Simulation summary

ωB97X-V run on transition state for the gas-phase protolysis reaction WCl₆ + CH₃SH → W(CH₃S)Cl₅ + HCl, singlet PES finished: magnitude of the imaginary frequency = 507 cm-1, total Hirshfeld charge on the first reactant's atoms = -0.09 e
ωB97X-D3(BJ) run on transition state of the gas-phase silylation Ni(acac)2 + SiH2Cl2 → Ni(SiHCl2)(acac) + Hacac, triplet path; Hacac: acetylacetone (enol), acac: acetylacetonate finished: magnitude of the imaginary frequency = 1174 cm-1, Ni-H distance (additional bond between the two reactants) = 1.75 Å, Ni-H Mayer bond order (additional bond between the two reactants) = 0.20, total Hirshfeld charge on the first reactant's atoms = 0.10 e, net spin population on the first reactant's atoms = 1.84
ωB97X-D3(BJ) run on transition state for the gas-phase protolysis reaction MoO₂Br₂ + CH₃CH₂OH → MoO₂(CH₃CH₂O)Br + HBr, singlet PES finished: magnitude of the imaginary frequency = 661 cm-1, total Hirshfeld charge on the first reactant's atoms = -0.08 e
ωB97X-D3(BJ) run on the transition state of the gas-phase ligand exchange AlH2(C2H5) + SiH4 → AlH3 + SiH3CH2CH3, singlet path finished: magnitude of the imaginary frequency = 388 cm-1, Al-Si distance (additional bond between the two reactants) = 2.59 Å, Al-Si Mayer bond order (additional bond between the two reactants) = 0.34, total Hirshfeld charge on the first reactant's atoms = 0.03 e
ωB97X-D3(BJ) run on the transition state of the gas-phase oxidative addition RhCp + H2S → RhHCp(SH), singlet path (remark: spin-contaminated) finished: magnitude of the imaginary frequency = 468 cm-1, total Hirshfeld charge on the first reactant's atoms = -0.10 e, magnitude of the net spin population on the first reactant's atoms = 0.01
ωB97X-D3(BJ) run on the transition state of the gas-phase ligand exchange RuF5 + GeH4 → RuHF4 + GeH3F, quartet path finished: magnitude of the imaginary frequency = 286 cm-1, Ru-Ge distance (additional bond between the two reactants) = 2.96 Å, Ru-Ge Mayer bond order (additional bond between the two reactants) = 0.19, total Hirshfeld charge on the first reactant's atoms = -0.27 e, net spin population on the first reactant's atoms = 3.01
ωB97X-D3(BJ) run on transition state for the gas-phase ligand-exchange reaction GaH(C₂H₅)₂ + SiH₄ → GaH₂(C₂H₅) + SiH₃CH₂CH₃, singlet PES finished: magnitude of the imaginary frequency = 390 cm-1, Ga-Si distance (additional bond between the two reactants) = 2.61 Å, Ga-Si Mayer bond order (additional bond between the two reactants) = 0.33, total Hirshfeld charge on the first reactant's atoms = 0.06 e
ωB97X-D3(BJ) run on transition state of the gas-phase ligand exchange Ni(Me-amd)2 + BH3 → NiH(Me-amd) + BH2N(C(CH3)(NCH3))(CH3), singlet path, step 2 of 2; Me-amd: N,N'-dimethylacetamidinate (remark: spin-contaminated) finished: magnitude of the imaginary frequency = 108 cm-1, total Hirshfeld charge on the first reactant's atoms = 0.14 e
ωB97X-D3(BJ) run on transition state for the gas-phase protolysis reaction In(CH₃O)₂(CH₃) + CH₃OH → In(CH₃O)₃ + CH₄, singlet PES finished: magnitude of the imaginary frequency = 1455 cm-1, total Hirshfeld charge on the first reactant's atoms = 0.07 e
ωB97X-D3(BJ) run on transition state of the gas-phase protolysis MnCp2 + CH3CH2OH → Mn(CH3CH2O)Cp + CpH, sextet path finished: magnitude of the imaginary frequency = 1061 cm-1, total Hirshfeld charge on the first reactant's atoms = 0.09 e, net spin population on the first reactant's atoms = 4.89
ωB97X-D3(BJ) run on transition state for the gas-phase protolysis reaction Rh(OH)₂F₄ + H₂O → Rh(OH)₃F₃ + HF, quartet path finished: magnitude of the imaginary frequency = 183 cm-1, O-O distance (additional bond between the two reactants) = 2.11 Å, O-O Mayer bond order (additional bond between the two reactants) = 0.27, total Hirshfeld charge on the first reactant's atoms = -0.17 e, net spin population on the first reactant's atoms = 2.24
ωB97X-D3(BJ) run on proton-transfer transition state of the gas-phase ligand exchange PtCl₂(CO)₂ + CH₃C(O)OH → Pt(CH₃C(O)O)Cl(CO)₂ + HCl, step 1 of the 2-step path with 2S+1 = 1 finished: magnitude of the imaginary frequency = 62 cm-1, total Hirshfeld charge on the first reactant's atoms = -0.07 e
ωB97X-D3(BJ) run on transition state for the gas-phase ligand-exchange reaction ZrF₄ + BCl₃ → ZrClF₃ + BCl₂F, step 1 of the 2-step path with 2S+1 = 1 finished: magnitude of the imaginary frequency = 165 cm-1, total Hirshfeld charge on the first reactant's atoms = -0.08 e
ωB97X-D3(BJ) run on transition state of the gas-phase ligand exchange SiH(CH3)3 + SiH3N(CH3)2 → SiH(CH3)2(N(CH3)2) + SiH3CH3, singlet PES finished: magnitude of the imaginary frequency = 266 cm-1, total Hirshfeld charge on the first reactant's atoms = -0.15 e
B3LYP-D4/C-PCM run on first transition state, in water, for H₂O₂ cleaving the In-O bond of In(OH)F(H₂O)-OIn(OH)₂(H₂O) (cluster representation of In₂O₃) without breaking its own O-O bond, 3 further explicit waters, etchant at 1 mol/L, a path on which the metal first binds the new group; at this point: In-O forms finished: magnitude of the imaginary frequency = 88 cm-1, angle between the forming bond and the bond to the leaving group = 85 degrees
ωB97X-D3(BJ) run on transition state of the gas-phase addition Mo((CH3)3CN)2(N(CH3)2)2 + SiH4 → Mo((CH3)3CNH)((CH3)3CN)(N(CH3)2)2(SiH3), singlet PES finished: magnitude of the imaginary frequency = 142 cm-1, Mo-H distance (additional bond between the two reactants) = 2.31 Å, Mo-H Mayer bond order (additional bond between the two reactants) = 0.12, total Hirshfeld charge on the first reactant's atoms = 0.50 e
ωB97X-D3(BJ) run on transition state for the oxidative addition reaction RuH₂(PF₃)₃ + SiH₂Cl₂ → RuH₂(SiH₂Cl)Cl(PF₃)₃ in the gas phase, singlet PES finished: magnitude of the imaginary frequency = 94 cm-1, H-Si distance (additional bond between the two reactants) = 1.98 Å, H-Si Mayer bond order (additional bond between the two reactants) = 0.24, total Hirshfeld charge on the first reactant's atoms = 0.09 e
ωB97X-D3(BJ) run on transition state for the insertion reaction SiCl(CH₃)₃ + SiF₂ → CH₃SiCl(CH₃)SiF₂CH₃ in the gas phase, singlet PES finished: magnitude of the imaginary frequency = 310 cm-1, total Hirshfeld charge on the first reactant's atoms = 0.03 e
ωB97X-D3(BJ) run on transition state of the gas-phase ligand exchange Ru(acac)3 + BH3 → RuH(acac)2 + BH2OC(CH3)(CHC(CH3)(O)), doublet path, step 2 of 2; acac: acetylacetonate finished: magnitude of the imaginary frequency = 152 cm-1, Ru-B distance (additional bond between the two reactants) = 2.23 Å, Ru-B Mayer bond order (additional bond between the two reactants) = 0.43, Ru-H distance (additional bond between the two reactants) = 1.90 Å, Ru-H Mayer bond order (additional bond between the two reactants) = 0.25, total Hirshfeld charge on the first reactant's atoms = 0.15 e
ωB97X-D3(BJ) run on transition state for the oxidative addition reaction Co(CH₂CHCH₂)(CO)₂ + CH₃OH → CoH(CH₂CHCH₂)(CH₃O)(CO)₂ in the gas phase, singlet PES finished: magnitude of the imaginary frequency = 946 cm-1, total Hirshfeld charge on the first reactant's atoms = 0.18 e
B3LYP-D4/C-PCM run on first transition state in the aqueous cleavage of the Si-O bond of Si(OH)3-OHf(OH)3 (a cluster model of a silicate of Hf) by F⁻, 3 further explicit waters, etchant at 1 mol/L, associative path; at this point: Si-F forms finished: magnitude of the imaginary frequency = 139 cm-1, angle between the forming bond and the bond to the leaving group = 87 degrees
ωB97X-D3(BJ) run on transition state for the gas-phase ligand-exchange reaction WH₂Br₃ + AlH₃ → WH₃Br₂ + AlH₂Br, via the spin-doublet route finished: magnitude of the imaginary frequency = 170 cm-1, W-Al distance (additional bond between the two reactants) = 2.76 Å, W-Al Mayer bond order (additional bond between the two reactants) = 0.43, H-Al distance (additional bond between the two reactants) = 1.92 Å, H-Al Mayer bond order (additional bond between the two reactants) = 0.23, total Hirshfeld charge on the first reactant's atoms = 0.00 e
ωB97X-D3(BJ) run on gas-phase silyl-transfer TS leading from the reactants VOCl₃ and SiHCl₃ to the products VO(SiCl₃)Cl₂ and HCl, singlet PES finished: magnitude of the imaginary frequency = 446 cm-1, V-H distance (additional bond between the two reactants) = 1.92 Å, V-H Mayer bond order (additional bond between the two reactants) = 0.18, Cl-Si distance (additional bond between the two reactants) = 2.90 Å, Cl-Si Mayer bond order (additional bond between the two reactants) = 0.12, total Hirshfeld charge on the first reactant's atoms = -0.06 e
ωB97X-D3(BJ) run on the transition state of the gas-phase ligand exchange SiF4 + BBr3 → SiBrF3 + BBr2F, singlet path finished: magnitude of the imaginary frequency = 106 cm-1, total Hirshfeld charge on the first reactant's atoms = -0.01 e